LDA on r2SCAN+rVV10 geometries gives an unsupported (10-10)-oriented slab of 4 cation layers from the P-3m1 hexagonal polymorph of La₂O₃ (2×1 slab with H₂O adsorbed on both sides, 2 per 48 Å² on each, indexed to a 3.9 × 3.9 × 6.1 Å cell) (remark: the same calculation in r2SCAN+rVV10 missed its lab check) a surface energy (mean of both faces, relative to the crystal and free H2O at 0 K) of 0.00 J/m2.

RPBE on rescaled PBEsol geometries predicts that the (320) facet of WSi₂ (C11b structure type, stepped surface vicinal to (110), no reconstruction) (remark: not checked against measurements) has a surface energy of 2.24 J/m2.

PBEsol on r2SCAN+rVV10 geometries predicts that a free-standing (101) film of 6 cation layers cut from rutile (P42/mnm) GeO2 (2×1 cell, with 6 H2O taken up on each face per 46 Å² cell) (remark: the same calculation in r2SCAN+rVV10 missed its lab check) has a surface energy (mean of both faces, relative to the crystal and free H2O at 0 K) of -1.01 J/m2 and an energy change from the bare film (per H2O taken up, negative if favorable) of -1.264 eV.

r2SCAN+rVV10 gives a free-standing (100) film of 6 cation layers cut from body-centred tetragonal (P42/mnm) GaN (indexed on a 5.5 × 5.5 × 3.2 Å cell, 2×1 cell, with 4 H2O taken up on each face per 35 Å² cell) (remark: this method missed its lab check) a surface energy (mean of both faces, relative to the crystal and free H2O at 0 K) of -1.50 J/m2 and an energy change from the bare film (per H2O taken up, negative if favorable) of -1.626 eV.

r2SCAN on r2SCAN+rVV10 geometries predicts that a freestanding (011)-oriented ZrO₂ thin film 12 cation layers thick, cut from the ferroelectric orthorhombic Pca2_1 phase (c as the polar axis, uptake of 3 H₂O per surface plus transfer of 1 H⁺ from the positive to the negative surface, cell area 38 Å²) (remark: not checked against measurements) has a surface energy (mean of both faces, relative to the crystal and free H2O at 0 K) of -0.17 J/m2 and an energy relative to the bulk monoclinic (P21/c) phase and free H2O at 0 K of 16.8 meV per cation.

r2SCAN+rVV10 gives an unsupported 10-cation-layer slab model of the rutile (P42/mnm) TiO₂ (001) surface (2×2 periodicity, each surface with 2 × (3 O swapped for 2 N) per 84 Å² cell) (remark: not checked against measurements) a surface energy (mean of both faces, relative to the crystal and free NH3 and H2O at 0 K) of 3.56 J/m2, an energy change from the bare film (per 3 O replaced by 2 N, taking up NH3 and giving off H2O, negative if favorable) of 4.948 eV, a magnitude of the difference between its faces' vacuum levels of 0.42 eV and a change in ionisation energy from the bare film (from the bulk band edge, mean of both faces) of 0.15 eV.

LDA on r2SCAN+rVV10 geometries predicts that a free-standing (010) film of 10 cation layers cut from β (C2/m) Ga2O3 (indexed on a 12.2 × 3.0 × 5.8 Å cell, with 3 × (O added as a peroxide) on each face per 69 Å² cell) (remark: not checked against measurements) has a surface energy (mean of both faces, relative to the crystal and free O2 at 0 K) of 1.70 J/m2, an energy relative to the bulk β (C2/m) phase and free O2 at 0 K of 365.8 meV per cation, an energy change from the bare film (per O added as a peroxide, taking up O2, negative if favorable) of 0.111 eV and a magnitude of the difference between its faces' vacuum levels of 0.00 eV.

PBEsol on r2SCAN+rVV10 geometries gives an antipolar o-Hf₀.₅Zr₀.₅O₂ (211) film (Pbca, freestanding, 5 cation layers thick) (Miller indices referred to a 10.0 × 5.2 × 5.1 Å cell, alternating Hf and Zr planes, 3 HF adsorbed per 90 Å² cell on each surface) (remark: not checked against measurements) a surface energy (mean of both faces, relative to the crystal and free HF at 0 K) of 0.23 J/m2, an energy relative to the bulk monoclinic (P21/c) phase and free HF at 0 K of 105.2 meV per cation, an energy of the crystal that it was cut from relative to the bulk monoclinic (P21/c) phase of 40.9 meV per cation and an energy change from the bare film (per HF taken up, negative if favorable) of -1.906 eV.

PBEsol on r2SCAN+rVV10 geometries predicts that a free-standing α-PbO₂-type (Pbcn) SnO₂(110) slab with 4 cation layers (indexing cell 4.7 Å × 5.7 Å × 5.2 Å, HF uptake of 2 per 39 Å² per side) (remark: not checked against measurements) has a surface energy (mean of both faces, relative to the crystal and free HF at 0 K) of -0.43 J/m2, an energy relative to the bulk rutile (P42/mnm) phase and free HF at 0 K of -89.0 meV per cation, an energy of the crystal that it was cut from relative to the bulk rutile (P42/mnm) phase of 42.4 meV per cation and an energy change from the bare film (per HF taken up, negative if favorable) of -2.161 eV.

PBEsol on r2SCAN+rVV10 geometries predicts that a free-standing (111) film of 5 cation layers cut from cubic (fluorite, Fm-3m) CeO2 (with 3 HCl taken up on each face per 51 Å² cell) (remark: not checked against measurements) has a surface energy (mean of both faces, relative to the crystal and free HCl at 0 K) of -0.13 J/m2, an energy relative to the bulk cubic (fluorite, Fm-3m) phase and free HCl at 0 K of -42.1 meV per cation and an energy change from the bare film (per HCl taken up, negative if favorable) of -1.018 eV.

LDA on rescaled PBEsol geometries predicts that the (332) facet of TiN (Fm-3m) (bulk-terminated steps on Ti-terminated (111) terraces, most stable edge termination in PBEsol at chemical potentials midway between the elemental limits, lowest-coordinated atom Ti (CN = 3), N excess of 0.67 per step period versus bulk plus terraces) (remark: not checked against measurements) has a surface energy (chemical potentials midway between the pure elements' limits) of 3.96 J/m2.

r2SCAN on r2SCAN+rVV10 geometries gives a freestanding (100)-oriented HfO₂ thin film 6 cation layers thick, cut from the ferroelectric orthorhombic Pca2_1 phase (polar direction c, 3 O → 2 N exchanges at a density of 1 per 25 Å² on each side) (remark: not checked against measurements) a surface energy (mean of both faces, relative to the crystal and free NH3 and H2O at 0 K) of 5.13 J/m2.

LDA on rescaled PBEsol geometries gives the (100) facet of Ni (Fm-3m) (unreconstructed surface) (remark: not checked against measurements) a surface energy of 2.86 J/m2. Measurements on Ni (Fm-3m) find a mean surface energy of 2.28 J/m² (solid-vapor surface).

r2SCAN+rVV10 gives a (010) slab in vacuum with 7 cation layers cleaved from bulk θ-Al₂O₃ (space group C2/m) (11.8 x 2.9 x 5.6 Å reference cell for hkl, uncovered surfaces) (remark: not checked against measurements) a surface energy (mean of both faces) of 2.15 J/m2.

r2SCAN+rVV10 on rescaled PBEsol geometries predicts that the (597) surface of NiSi2 (fluorite structure, unreconstructed, terrace ending in a whole Si-Ni-Si layer, vicinal to (111), third lowest-energy edge termination in PBEsol at midway chemical potentials, whose least coordinated atom is Ni with 4 neighbours, with 1 fewer Si atom per period than the crystal and its terraces would have) (remark: not checked against measurements) has a surface energy (chemical potentials midway between the pure elements' limits) of 1.56 J/m2.